HfZrO4 in Pc, N on O's site next to Ta on Hf's site, polar orthorhombic phase, Hf and Zr in alternate (001) planes, charge +1, spin 1/2, on the O site with 2 Hf and 1 Zr at a mean 2.11 Å, about C1 symmetry, nucleus: Ta with 1 N at 2.00 Å and 6 O at 2.01 to 2.17 Å, part of the defect, 2.0 Å from the atom with the most spin; hybrid DFT (HSE06) (remark: transition-metal guests' couplings missed their lab check; this charge is never the stable one; the PAW potential made test molecules' isotropic parts too large; the isotropic part lacks core polarization; in a test radical the isotropic part was over 25% off the all-electron value); ¹⁸¹Ta isotropic hyperfine constant a: -83.1 MHz
monoclinic ZrO2 in P2_1/c, chlorine-on-oxygen substitution adjacent to a tantalum-on-zirconium substitution, charge -1, spin 1/2, on the O site with 3 Zr at a mean 2.09 Å, about C1 symmetry, nucleus: Ta with 6 O at 2.09 to 2.32 Å and 1 Cl at 2.39 Å, part of the defect and with the most spin; hybrid DFT (HSE06) (remark: transition-metal guests' couplings missed their lab check; this charge is never the stable one; much of the isotropic part may be the PAW potential's error; the PAW potential made test molecules' isotropic parts too large; the orbital term is left out, and may be large; the isotropic part lacks core polarization; in a test radical the isotropic part was over 25% off the all-electron value); ¹⁸¹Ta isotropic hyperfine constant a: -467 MHz